Task: estimate the MACE-MPA-0 (machine-learned potential) result for monoclinic Al4 As5 Ga4 N3 (Pm).
Answer: shear modulus (VRH average) 30.62 GPa and E_VRH 80.53 GPa

Q: What does PET-OMat-S (machine-learned potential) give for tetragonal La1 Pd1 Sb2 (P4/nmm)?
A: The shear modulus (VRH average) is 24.85 GPa, the E_VRH is 65.72 GPa, the elastic stiffness coefficient c11 is 102.8 GPa, the elastic stiffness coefficient c12 is 35.79 GPa, the elastic stiffness coefficient c13 is 46.84 GPa and the elastic stiffness coefficient c33 is 89.58 GPa.

Q: What does MACE-MPA-0 (machine-learned potential) give for rhombohedral Li1 O2 Sb1 (R-3m)?
A: The shear modulus (VRH average) is 17.70 GPa, the E_VRH is 49.43 GPa, the elastic stiffness coefficient c11 is 125.2 GPa, the elastic stiffness coefficient c12 is 85.56 GPa, the elastic stiffness coefficient c13 is 52.35 GPa and the elastic stiffness coefficient c33 is 101.6 GPa.

Q: What does PET-OMat-S (machine-learned potential) give for tetragonal Hg1 Ni1 Zn2 (P4/mmm)?
A: The shear modulus (VRH average) is 11.60 GPa, the E_VRH is 32.63 GPa, the elastic stiffness coefficient c11 is 96.08 GPa, the elastic stiffness coefficient c12 is 56.43 GPa, the elastic stiffness coefficient c13 is 43.22 GPa and the elastic stiffness coefficient c33 is 64.19 GPa.

Q: What does SevenNet-l3i5 (machine-learned potential) give for rhombohedral Mg4 O7 Zn3 (R-3m)?
A: The shear modulus (VRH average) is 78.41 GPa, the E_VRH is 201.3 GPa, the elastic stiffness coefficient c11 is 273.0 GPa, the elastic stiffness coefficient c12 is 99.07 GPa, the elastic stiffness coefficient c13 is 90.90 GPa and the elastic stiffness coefficient c33 is 286.7 GPa.

Task: estimate the MACE-MPA-0 (machine-learned potential) result for monoclinic As2 Cs1 Ni1 Te7 (C2) (remark: doubtful: it relaxed to a cell whose proportions differ from the given one's by over 8%).
Answer: shear modulus (VRH average) 3.14 GPa and E_VRH 8.76 GPa

Q: What does EAM (force field) give for trigonal Co3 Cu4 Pt1 (P3m1)?
A: The shear modulus (VRH average) is 50.54 GPa, the E_VRH is 136.8 GPa, the elastic stiffness coefficient c11 is 228.0 GPa, the elastic stiffness coefficient c12 is 141.4 GPa, the elastic stiffness coefficient c13 is 99.31 GPa and the elastic stiffness coefficient c33 is 262.5 GPa.

Task: estimate the PET-MAD-S 1.6 (machine-learned potential) result for tetragonal C1 N4 Ta2 V3 (I4/mmm).
Answer: shear modulus (VRH average) 142.5 GPa, E_VRH 364.6 GPa, elastic stiffness coefficient c11 454.9 GPa, elastic stiffness coefficient c12 283.5 GPa, elastic stiffness coefficient c13 108.8 GPa and elastic stiffness coefficient c33 570.5 GPa

When CdSe (P63mc) is measured, the shear modulus is 15.3 GPa, the Young's modulus is 41 GPa (polycrystal, 298 K), the C11 is 74.9 GPa (wurtzite, single crystal, 298 K, adiabatic), the C12 is 45.2 GPa (single crystal, 298 K) and the C13 is 39.3 GPa (hexagonal, single crystal, constant electric field).
Q: What does r²SCAN+rVV10 give for wurtzite CdSe (P63mc)?
A: The shear modulus (VRH average) is 13.94 GPa, the E_VRH is 38.52 GPa, the elastic stiffness coefficient c11 is 73.57 GPa, the elastic stiffness coefficient c12 is 47.59 GPa and the elastic stiffness coefficient c13 is 40.40 GPa.

Q: What does MACE-MPA-0 (machine-learned potential) give for trigonal Pb3 S1 Se2 (P-3m1)?
A: The shear modulus (VRH average) is 22.41 GPa, the E_VRH is 57.71 GPa, the elastic stiffness coefficient c11 is 73.36 GPa, the elastic stiffness coefficient c12 is 26.47 GPa, the elastic stiffness coefficient c13 is 35.66 GPa and the elastic stiffness coefficient c33 is 64.79 GPa.

Experiment gives TiO2 (phase not stated) a Young's modulus of 290 GPa (ceramic). Experiment gives TiO2 (rutile, P42/mnm) a shear modulus of 115 GPa (isotropic average).
Task: estimate the vdW-DF-C09 result for pyrite-type TiO2 (Pa-3).
Answer: shear modulus (VRH average) 110.5 GPa, E_VRH 291.6 GPa, elastic stiffness coefficient c11 439.4 GPa, elastic stiffness coefficient c12 183.7 GPa and elastic stiffness coefficient c44 100.3 GPa

Task: estimate the DFT (LDA) result for cubic Cd1 O1 (F-43m).
Answer: shear modulus (VRH average) 14.84 GPa, E_VRH 42.67 GPa, elastic stiffness coefficient c11 122.0 GPa, elastic stiffness coefficient c12 110.3 GPa, elastic stiffness coefficient c44 27.18 GPa and Poisson's ratio from the Hill-averaged bulk and shear moduli 0.438

Task: estimate the PET-OMAD-S+D3(BJ) (machine-learned potential) result for monoclinic Ga4 S1 Se1 Te2 (Cm).
Answer: shear modulus (VRH average) 21.52 GPa, E_VRH 53.81 GPa, Poisson's ratio from the Hill-averaged bulk and shear moduli 0.251, polycrystalline longitudinal sound velocity 3.459 km/s, polycrystalline transverse sound velocity 1.996 km/s and elastic Debye temperature θ_D 226.2 K

Task: estimate the PET-OMat-S (machine-learned potential) result for orthorhombic B2 Co1 Fe3 (Fmm2).
Answer: shear modulus (VRH average) 123.8 GPa, E_VRH 316.2 GPa, Poisson's ratio from the Hill-averaged bulk and shear moduli 0.278, polycrystalline longitudinal sound velocity 7.240 km/s, polycrystalline transverse sound velocity 4.016 km/s and elastic Debye temperature θ_D 641.5 K

Task: estimate the MACE-MPA-0 (machine-learned potential) result for monoclinic Ge1 Hf1 O8 Pb1 Si1 (P2).
Answer: shear modulus (VRH average) 82.73 GPa and E_VRH 216.1 GPa

Q: What does SevenNet-l3i5 (machine-learned potential) give for tetragonal Ca1 Hf1 O2 S1 (P4/mmm) (pressurized to 3 GPa)?
A: The shear modulus (VRH average) is 66.07 GPa, the E_VRH is 168.6 GPa, the elastic stiffness coefficient c11 is 372.3 GPa, the elastic stiffness coefficient c12 is 94.69 GPa, the elastic stiffness coefficient c13 is 40.41 GPa and the elastic stiffness coefficient c33 is 153.1 GPa.

Task: estimate the MACE-MPA-0 (machine-learned potential) result for tetragonal C2 Co3 Mg2 Ni3 (P-4m2).
Answer: shear modulus (VRH average) 71.64 GPa, E_VRH 186.9 GPa, elastic stiffness coefficient c11 290.6 GPa, elastic stiffness coefficient c12 93.71 GPa, elastic stiffness coefficient c13 94.60 GPa and elastic stiffness coefficient c33 288.1 GPa

Q: What does MACE-MPA-0 (machine-learned potential) give for GaVCGe (P3m1)?
A: The shear modulus (VRH average) is 22.65 GPa, the E_VRH is 62.07 GPa, the elastic stiffness coefficient c11 is 123.5 GPa, the elastic stiffness coefficient c12 is 78.64 GPa, the elastic stiffness coefficient c13 is 56.24 GPa and the elastic stiffness coefficient c33 is 100.9 GPa.

Q: What does PET-OMat-S (machine-learned potential) give for monoclinic Ir1 Pt1 Si4 Ti2 (Pm)?
A: The shear modulus (VRH average) is 29.74 GPa and the E_VRH is 84.02 GPa.

Q: What does PET-OMAD-S (machine-learned potential) give for orthorhombic Ge1 O8 Si1 W2 (Pmmm)?
A: The shear modulus (VRH average) is 129.8 GPa, the E_VRH is 332.4 GPa, the Poisson's ratio from the Hill-averaged bulk and shear moduli is 0.281, the polycrystalline longitudinal sound velocity is 7.195 km/s, the polycrystalline transverse sound velocity is 3.974 km/s and the elastic Debye temperature θ_D is 611.1 K.

Task: estimate the PET-OMat-S (machine-learned potential) result for orthorhombic Al1 Pb2 Zr1 (Pmma).
Answer: shear modulus (VRH average) 10.16 GPa, E_VRH 28.68 GPa, maximum phonon frequency at Γ (simulation cell) 194.5 cm^-1, Poisson's ratio from the Hill-averaged bulk and shear moduli 0.411, polycrystalline longitudinal sound velocity 2.747 km/s and polycrystalline transverse sound velocity 1.067 km/s

Task: estimate the MACE-MPA-0 (machine-learned potential) result for cubic Cs2 F6 Mo1 Tl1 (Fm-3m).
Answer: shear modulus (VRH average) 8.23 GPa, E_VRH 22.29 GPa, elastic stiffness coefficient c11 55.96 GPa, elastic stiffness coefficient c12 10.41 GPa, elastic stiffness coefficient c44 3.48 GPa and Poisson's ratio from the Hill-averaged bulk and shear moduli 0.355

Task: estimate the MACE-MPA-0 (machine-learned potential) result for half-Heusler YPtBi.
Answer: shear modulus (VRH average) 34.70 GPa, E_VRH 91.78 GPa, elastic stiffness coefficient c11 135.2 GPa, elastic stiffness coefficient c12 61.69 GPa, elastic stiffness coefficient c44 33.39 GPa and Poisson's ratio from the Hill-averaged bulk and shear moduli 0.323

Q: What does PET-OMAD-S (machine-learned potential) give for monoclinic Au1 Cu3 Ge4 (P2/m)?
A: The shear modulus (VRH average) is 22.75 GPa and the E_VRH is 63.67 GPa.